Within PET-OMat-S+D3(BJ) (machine-learned potential), SeF6 (space group Im-3m) (at 6 GPa) is found to have a volume of 13.0 Å³/atom.

TaNb3As4 (space group Cm) was studied in MACE-MPA-0 (machine-learned potential), where its shear modulus (Hill average) equals 105.4 GPa, its Young's modulus (Hill average) equals 265.8 GPa, its Poisson's ratio (Hill average) equals 0.261, its longitudinal speed of sound in a polycrystal equals 6.010 km/s, its transverse speed of sound in a polycrystal equals 3.418 km/s and its elastic Debye temperature equals 435.9 K.

Within r²SCAN+D3(BJ), 1T''-VTe2 ((010) in-plane biaxial strain of +1%) is found to have a longest distance from V to its first shell of neighbours of 2.801 Å and a strain normal to the (010) plane of -0.453 %.

the rhodium cobalt silicide Rh4CoSi2 (space group R-3m) (uud state) was studied in r²SCAN+SOC (remark: doubtful), where its energy relative to the parallel start equals -198.1 meV per Co atom.

Within r2SCAN, LiAgAl2Sn2Se8 (space group Imm2) (+1.5% axial strain along [001] at fixed cross-section) is found to have a median energy of the optical transitions of 4.612 eV, an energy relative to the unstrained cell of 1.151 meV/atom and a uniaxial stress, positive in tension of 1.113 GPa.

Within PET-MAD-S 1.6 (machine-learned potential), chalcopyrite ZnSiAs2 (+2.4% strain applied along the [001] axis) is found to have a volume of 21.7 Å³/atom.

In experiments on unstrained Ta2C (P-3m1), the band gap is 0 eV (a metal, no gap). α-Ta2C (space group P-3m1) ((11-20) in-plane biaxial strain of +3%) was studied in GW (G0W0@PBEsol), where its theoretical band gap equals 0.00 eV.

Au3In4Sn (space group P4mm) was studied in r2SCAN, where its density equals 10.73 g/cm³, its mean distance to the nearest neighbour equals 3.016 Å, its lattice constant a equals 3.559 Å, its lattice constant c equals 14.28 Å and its mean distance from the Au site to its first shell of neighbours equals 3.072 Å.

Within r2SCAN, NbP6O12 (space group R-3) is found to have a density of states within about 0.4 eV of the Fermi level of 0.270 states/eV per atom.

Within MS-PBEl, Pt2Sn3 (space group P21/m) (remark: doubtful: it includes the strain energy of another functional's geometry) is found to have an energy relative to the P63/mmc structure of 94.28 meV/atom.

Within PET-OMat-S (machine-learned potential), La2RhPdB2N2 (space group C2) is found to have a volume of 14.4 Å³/atom.

Ge2BiSbS6 (space group Cm) was studied in PET-MAD-S 1.6 (machine-learned potential), where its lowest optical phonon at the zone centre (negative if imaginary) equals 34.69 cm⁻¹.

SnHf2SSe5 (space group Cm) was studied in rev-vdW-DF2, where its formation energy equals -1.03 eV/atom.

Within PBEsol, the magnesium cadmium zinc oxide MgCdZn2O4 (space group Pm) is found to have an electron effective mass of 0.17 m_e.

Nb2VSe4Te2 (space group P3m1) was studied in r²SCAN+rVV10, where its density equals 6.150 g/cm³, its mean distance to the nearest neighbour equals 2.637 Å, its lattice constant a equals 3.503 Å, its lattice constant c equals 20.53 Å and its mean distance from the V site to its 6 nearest neighbours equals 2.689 Å.

the magnesium zinc sulfide MgZnS2 (space group Pmc2_1) (-2.4% strain applied along the [010] axis) was studied in r2SCAN, where its volume equals 20.9 Å³/atom.

V2Se3Te (space group P-6m2) was studied in r²SCAN+rVV10, where its volume equals 22.0 Å³/atom.

Sc3S4 (space group Cmmm) was studied in r2SCAN, where its formation energy equals -2.22 eV/atom.

Within TM, the radium cadmium phosphide RaCd2P2 (space group P-3m1) is found to have a volume of 26.0 Å³/atom.

Within HSE06, the lutetium tantalum niobium oxide Lu2TaNbO8 (space group P2) is found to have a theoretical band gap of 5.15 eV.

Zr6C2N (space group P-31m) was studied in PBEsol (remark: doubtful: the cell is unstable against strain in DFT), where its elastic constant C44 equals 10.16 GPa and its Poisson's ratio (Hill average) equals 0.367.

Within PBEsol, Co2Ir2NiAg intermetallic (space group Amm2) (120° spin spiral) is found to have a mean distance to the nearest neighbour of 2.553 Å.

Within HSE06+D3, In7GaSe4S4 (space group P3m1) (+0.75% strain applied along the [0001] axis) is found to have a theoretical band gap of 1.50 eV.

Nb7Cu intermetallic (space group I4/mmm) (+5.4% shear deformation between [001] and [100]) was studied in r2SCAN, where its density of states within about 0.2 eV of the Fermi level equals 1.002 states/eV per atom, its energy relative to the unstrained cell equals 6.531 meV/atom and its shear stress equals 2.132 GPa.